{"compound": "La4PtAu2Pb", "space_group": "No. 8", "method": "DFT (r2SCAN)", "enthalpy of formation [eV/atom]": -0.93}
{"compound": "MgPd2Ag6", "space_group": "No. 12", "method": "SOGGA", "remark": "doubtful: it includes the strain energy of another functional's geometry", "enthalpy of formation [eV/atom]": -0.14}
{"compound": "MnFe3Co3", "space_group": "R3m", "method": "DFT (PBEsol)", "enthalpy of formation [eV/atom]": 0.04}
{"compound": "W4B3", "space_group": "C2/m", "method": "MS0", "remark": "doubtful: it includes the strain energy of another functional's geometry", "enthalpy of formation [eV/atom]": -0.11}
{"compound": "Ca4IrRh2PtSi4", "space_group": "Pm", "method": "DFT-LDA", "remark": "doubtful: it includes the strain energy of another functional's geometry", "enthalpy of formation [eV/atom]": -0.89}
{"compound": "TiNb2Ge6", "space_group": "No. 21", "method": "hybrid DFT (HSE06)", "enthalpy of formation [eV/atom]": -0.43}
{"compound": "Ba2Pt6GaAs", "space_group": "No. 166", "method": "PET-OMat-S (machine-learned potential)", "enthalpy of formation [eV/atom]": -0.67}
{"compound": "Ru2NiAl3", "space_group": "P4/mmm", "method": "r²SCAN+rVV10", "enthalpy of formation [eV/atom]": -0.72}
{"compound": "MgBiO3", "space_group": "No. 146", "method": "rev-vdW-DF2", "remark": "doubtful: it includes the strain energy of another functional's geometry", "enthalpy of formation [eV/atom]": -1.84}
{"compound": "Bi2Sb4Se3Te6", "space_group": "No. 8", "method": "r²SCAN+D3(BJ)", "enthalpy of formation [eV/atom]": -0.24}
{"compound": "Sn2PbCdS4", "space_group": "No. 123", "method": "LAK", "remark": "doubtful: it includes the strain energy of another functional's geometry", "enthalpy of formation [eV/atom]": -0.53}
{"compound": "YCuP", "space_group": "No. 109", "method": "DFT (r2SCAN)", "enthalpy of formation [eV/atom]": -1.16}
{"compound": "Ni5Cu6", "space_group": "No. 12", "method": "MS-PBEl", "remark": "doubtful: it includes the strain energy of another functional's geometry", "enthalpy of formation [eV/atom]": 0.05}
{"compound": "Ti10Ga6C", "space_group": "No. 162", "method": "mBEEF", "remark": "doubtful: it includes the strain energy of another functional's geometry", "enthalpy of formation [eV/atom]": -0.59}
{"compound": "KRb5Br6", "space_group": "Cm", "method": "PET-OMAD-S+D3(BJ) (machine-learned potential)", "enthalpy of formation [eV/atom]": -1.96}
{"compound": "Y3LuNi16Cd4", "space_group": "P-43m", "method": "MACE-MPA-0 (machine-learned potential)", "enthalpy of formation [eV/atom]": -0.35}